First-principles data

Task: estimate the r²SCAN result for Sc5GeSe5 (C2/m).
Answer: V/N 22 Å³/atom

Q: What does r²SCAN give for In2 N2 Sr1 (#194)?
A: The V/N is 18 Å³/atom.